Calculated properties

diamond cubic silicon, complex formed by a Te substitutional and a Bi substitutional, spin-polarized, total moment 0 μB at charge state +1 and 1 μB at charge state 0
functional: HISS + one-dimensional multiphonon theory with HSE06 coupling
remark: it has rearranged away from the named sites; depends on the cell's size; from an extrapolated curve; near or past the s-wave limit, so it only shows fast capture; such values missed their lab check badly, and real capture can be far faster
σn(T = 300 K) for direct multiphonon capture of an electron at a defect of charge +1: 2.7e-13 cm²

gaseous La(NH2)(NMe2)2, name: amidobis(dimethylamido)lanthanum
functional: ωB97M-V without VV10//ωB97X-D3(BJ)
remark: not checked against measurements
static electronic polarizability (αxx + αyy + αzz)/3: 19.8 Å³

Cl atom elimination from TiCl4(PH3) upon gas-phase electron capture to leave the TiCl3(PH3)⁻ anion
functional: CCSD(T)//ωB97X-D3(BJ)
remark: not checked against measurements; a large triples correction
thermodynamic energy threshold E_thr at 0 K: 1.64 eV

amorphous phase of InGaZnO4 (3 K/ps quench), Ga atom (bonded to 4 O at 1.80 to 1.89 Å), quenched structure 6, no defects
functional: HSE06 on r²SCAN geometries
remark: such values missed their lab check; a learned potential made the glass
nuclear quadrupole coupling constant C_Q of ⁷¹Ga: 22.2 MHz

aluminum substituted for silicon at the (114)[1-10] symmetrical tilt grain boundary in C11b-structured MoSi2, solute coverage of one atom per 0.81 nm²
functional: RPBE
remark: not checked against measurements; the fracture surfaces are metastable
change in Griffith work of interfacial separation per solute atom (Rice-Wang, negative if embrittling), solute kept at the site where cleavage finds it: 0.21 eV

metal–ferroelectric–metal stack (P4mm KNbO3 (001) film, NiAl (001) electrodes with Ni termination, short-circuited), 16-cation-plane film, NbO2-terminated at the bottom and KO-terminated at the top, NiAl (CsCl type) strained to the film in-plane lattice, sharp interfaces, single domain
functional: r²SCAN+rVV10
remark: not checked against measurements
algebraically smaller principal strain of the electrode made commensurate with the film (compression negative): -1.7 %
first principal strain ε1 of the electrode lattice-matched to the film (tension positive): -1.7 %

4H-silicon carbide, complex formed by antisite Si on the C sublattice and Mg replacing Si, 4H polytype, charge +3, spin 1/2, on the quasi-cubic site of C and the quasi-cubic site of Si, about Cs symmetry, nucleus: Si with 3 C at 1.83 to 1.91 Å and 1 Mg at 2.37 Å, with the most spin, mean of 2 alike
functional: HSE06
local spin population from Voronoi analysis: 0.257 electrons
s-projected spin magnetization within the atom's PAW sphere: 0.017 electrons
PAW-sphere p spin population of the atom: 0.113 electrons
integrated d spin density inside the atomic PAW sphere: 0.007 electrons

(100) face of TiN with no adsorbed species, one impact of a neutral 25 eV Kr atom, at normal incidence, trajectory 1.08 Å from the outermost N and 1.12 Å from Ti lying 0.2 Å below the top, 0 K substrate, depths referenced to the uppermost host atom, positive downward, negative above it
functional: r²SCAN molecular dynamics
remark: one trajectory, not a mean
substrate kinetic energy Ek at 1.3 fs: 0.00 eV
substrate kinetic energy Ek at 9.8 fs: 0.00 eV
substrate kinetic energy Ek at 18.4 fs: 0.00 eV
substrate kinetic energy Ek at 27.1 fs: 0.07 eV
substrate kinetic energy Ek at 36.4 fs: 1.24 eV
substrate kinetic energy Ek at 43.3 fs: 4.42 eV